Calculated properties

r2SCAN+U predicts that Cs2NiInO4 (Cmc2_1, #36) has a G-modulus of 11 GPa and a Young's modulus of elasticity of 30 GPa.
DFT-r2SCAN gives Tb2Sc3S7 (C2/m) a G-modulus of 51 GPa and a Young's modulus of elasticity of 128 GPa.
DFT-r2SCAN gives LaTa3O6 (P6_3/mcm, #193) a G-modulus of 100 GPa and a Young's modulus of elasticity of 252 GPa.
r2SCAN+rVV10 gives SiTe2O8 (P21) a G-modulus of 95 GPa and a Young's modulus of elasticity of 217 GPa.
DFT-PBEsol gives Li2In3Ge3 (Imm2) a G-modulus of 26 GPa and a Young's modulus of elasticity of 65 GPa.
DFT-r2SCAN predicts that metaboric acid (HBO2) (P2_1, #4) has a G-modulus of 81 GPa and a Young's modulus of elasticity of 182 GPa.
DFT-r2SCAN predicts that ScTi2B4C (R-3m, #166) has a G-modulus of 227 GPa and a Young's modulus of elasticity of 514 GPa.
r2SCAN+rVV10 gives InGaS2 (R3m, #160) a G-modulus of 20 GPa and a Young's modulus of elasticity of 49 GPa.